{"compound": "Ti5Nb2N7", "space_group": "C2/m, #12", "system": "V_{N}× center (site 1 of 4), 42-atom supercell, referenced to the pure elements", "method": "DFT-PBE", "defect formation enthalpy ΔHf [eV]": 1.99}
{"compound": "Cd2TiSnO6", "space_group": "R3, #146", "system": "H_{i}× center, 40-atom supercell, referenced to the pure elements", "method": "DFT-PBEsol", "defect formation enthalpy ΔHf [eV]": 0.67}